Simulation summary

Formula  Symmetry  Functional  E_form [eV/atom]
Ba2Ni2O5  Aea2  r2SCAN+U  -1.8
Ni3CoMnGeO8  R3m  r2SCAN+U  -1.5
FeCl2F  Immm  r2SCAN+U+rVV10  -1.5
WP2Se7  P21  r2SCAN+rVV10  -0.2